At the LDA level, HfNb2TaC4 (R3m) shows a calculated energy gap of 0.0 eV. According to PBEsol, HfTi3N2 (Amm2) (+0.5% uniaxial strain along [010]) has a calculated energy gap of 0.0 eV. According to PBEsol, Ti2AlN3 (P-3m1) (at 8 GPa) has a calculated energy gap of 0.0 eV. At the HSE06@PBE level, GaS (P-6m2) shows a calculated energy gap of 2.2 eV. In experiments on GaS (phase not stated), the band gap is 2.53 eV (single crystal, 298 K, indirect). At the PBEsol level, MnGeSeTe (R3m) (remark: not the ground state) shows a calculated energy gap of 0.0 eV. At the HSE06@PBE level, BeCd2S2Se (P3m1) shows a calculated energy gap of 1.8 eV. According to HSE06@PBE, Pb2BiTaO6 (Amm2) (remark: doubtful: the step to a band edge, which was taken from another method's bands, may not hold here) has a calculated energy gap of 2.4 eV. At the BLYP level, TaNbO5 (Pmm2) (-0.5% uniaxial strain along [001]) shows a calculated energy gap of 1.4 eV. At the HSE06@PBE level, HfSi2O6 (C222) (at 12 GPa) shows a calculated energy gap of 6.4 eV. At the LDA level, a sheet of TiBr3 (-0.75% biaxial strain in its plane) shows a calculated energy gap of 0.0 eV. At the HSE06@PBE level, willemite-II Si3N4 (I-43d) (at 10 GPa) shows a calculated energy gap of 5.6 eV. In the lab, Si3N4 (amorphous) at ambient pressure shows a band gap of 5.0 eV (stoichiometric). According to HSE06, BaSrTi2O6 (P4mm) has a calculated energy gap of 3.3 eV. In the lab, Ba0.5Sr0.5TiO3 (alloy, Pm-3m) shows an optical gap of 3.2 eV (film, spin-coated at 8000 rpm on Si, annealed at 850 C, Tauc plot from reflectance). According to PBE0, Cu2InAlO4 (C2/m) has a calculated energy gap of 2.9 eV. According to PBEsol, Sn2Ge5Si (P3m1) (+1.5% uniaxial strain along [0001]) has a calculated energy gap of 0.0 eV. According to GW (G0W0@PBE), rock salt BaTe (Fm-3m) (+3.6% uniaxial strain along [001], other dimensions held) has a calculated energy gap of 2.6 eV. According to HSE06, zinc blende AlP (F-43m) (+0.5% biaxial strain in the (110) plane) has a calculated energy gap of 2.3 eV. Measurements on unstrained AlP (F-43m) find a band gap of 2.45 eV (300 K, indirect). At the HSE06@PBE level, MgAl2N2F2 (F-43m) shows a calculated energy gap of 2.4 eV. According to PBE+SOC, TiSiC2 (P63mc) has a calculated energy gap of 1.0 eV. According to HSE06@PBE, SnSi3O8 (C2/m) (-3% biaxial strain in the (010) plane) has a calculated energy gap of 5.9 eV. At the WC level, 4H-ZnS shows a calculated energy gap of 2.1 eV. Experimentally, it has a band gap of 3.85 eV (4H). According to PW91, HfZr2CN2 (I4mm) (+0.8% biaxial strain in the (001) plane) has a calculated energy gap of 0.0 eV. At the LDA level, Sc2AlN3 (P-3m1) shows a calculated energy gap of 0.3 eV. At the HSE06@PBE level, Ga4Se3S (P3m1) (+2.4% shear strain between [11-20] and [0001]) shows a calculated energy gap of 1.7 eV. At the HSEsol level, AgCrS2 (P-3m1) shows a calculated energy gap of 1.4 eV.